Computed values

crystal; symmetry; theory; remark; energy of formation [eV per atom]
cubic KCuH₃; Pm3̄m, No. 221; DFT-PBEsol; -; -0.01
trigonal Hf₅ZrC₂N₄; P3̄m1, No. 164; PW91; doubtful: it includes the strain energy of another functional's geometry; -1.52